one-shot HSE06 on r²SCAN+rVV10 orbitals and geometries gives a free-standing (001) nanosheet of β-Ga2O3 (C2/m) containing 8 layers of cations (clean slab, indexed to a 12.2 × 3.0 × 5.8 Å bulk cell) (remark: this method missed its lab check; the k-mesh can miss a band edge) an ionization energy from the bulk VBM averaged over both surfaces of 10.55 eV.

HSE gives an O vacancy with 2 Al occupying the place of 2 neighboring Hf in the interfacial region of amorphous HfO2 on amorphous In3GaZn2O8 (distance from interface 1 into the amorphous HfO2: 0.1 Å) (remark: one site in one model; shallow levels aren't counted; a nearby site is lower; a lower state of another sort isn't counted; includes a wider rearrangement of the stack) a lowest-formation-energy charge state with the Fermi level at the valence band edge of amorphous In3GaZn2O8 of 2 e and a stable charge state at the CBM of amorphous In3GaZn2O8 of 0.00 e.

transition-state theory on rev-vdW-DF2//r²SCAN+rVV10 gives the reaction Si3H8(g) → Si2H5* + SiH3* (dissociative adsorption) at neighbouring atoms of two dimers in one row (bare Si and bare Si) on otherwise H-covered Si(001)-2×1 (2.36 nm² cell) (remark: r2SCAN+rVV10 missed its lab check on barriers) a lg(r/s⁻¹) per free surface site, gas → TS, 1 Torr, 400 °C of 3.3, a lg(r/s⁻¹) per free surface site, gas → TS, 1 Torr, 600 °C of 2.8, a lg(r/s⁻¹) per free surface site, gas → TS, 1 Torr, 800 °C of 2.5, a lg(r/s⁻¹) per free surface site, gas → TS, 1 Torr, 1000 °C of 2.3, a log10 of the surface reaction rate constant in s⁻¹, starting from the adsorbed state, at 400 °C of 11.0 and a log10 of the surface reaction rate constant in s⁻¹, starting from the adsorbed state, at 600 °C of 11.2.

rev-vdW-DF2 gives the band of the Si-O stretch of OH bonded to Si (mixed with the motion of the slab's own bonds; the lower in wavenumber of 2 such; one mode per cell) at the reacting site after the step O-H* + SiMe2(NMe2)2 → O-SiMe(NMe2)2* + CH4 on α-cristobalite SiO2(101) with 4.9 single silanols per nm² (1.6 nm² cell) (remark: the product may have lower forms) a mean bond distance of the stretching bonds of 1.646 Å.